Q: What does PBEsol on r2SCAN geometries give for the recoil ejection of HfF from the surface of fluorinated monoclinic HfO2(001), with 7.6 bridging F per nm², then modified (added HF: 0.9 per nm²) (outward normal recoil direction for the entire HfF unit, held by 4 Hf-O and 2 Hf-F bonds to the surface, Hf 1.74 Å below the uppermost atom, 1.06 nm² slab at 0 K) (remark: not checked against measurements)?
A: The unrelaxed removal energy of neutral HfF (all atoms fixed) is 20.27 eV.

Task: estimate the r2SCAN+rVV10 on r2SCAN geometries result for the recoil ejection of SiF from the surface of Cl/Si(111) (initially one Cl atop each surface Si) with 0.9 × 10¹⁴ cm⁻² of the Cl replaced by F (T = 0 K, supercell area 1.15 nm², outward normal recoil of the whole SiF species, with its Si atom 2.07 Å deeper than the topmost atom and 3 Si–Si bonds to the surface) (remark: the same calculation in r2SCAN missed its lab check on differences between elements' cohesive energies).
Answer: unrelaxed removal energy of neutral SiF (all atoms fixed) 6.40 eV